First-principles data

Formula	Symmetry	Case	Functional	Remark	Surface energy [J m-2]
(100)-oriented BiO8SbSc2 surface	Cmmm	10.0 Å slab	HISS	doubtful: it includes the strain energy of another functional's geometry	2.31
Rb2PtTe2	Immm	(100) surface, 4.0 Å film	PET-OMat-S (machine-learned potential)	-	0.40
VRhNiZn	P4mm	(110) surface, 3.8 Å film	PET-OMat-S (machine-learned potential)	-	1.98
WPt2Ni	I4/mmm	(100) surface, 7.6 Å film	r2SCAN	-	2.61
(10-10)-oriented CsMo2O8V surface	P-3m1	4.9 Å slab	PBEsol	-	1.37
(110)-oriented O6PtRa2Sr surface	Fm-3m	12.1 Å slab	HSE06	doubtful: it includes the strain energy of another functional's geometry	0.65
(001)-oriented Co4InO8 surface	F-43m	4.1 Å slab	PBEsol	-	0.85
Mn3Ni	P63/mmc	(0001) surface, 5.9 Å film	MEAM (force field)	-	1.43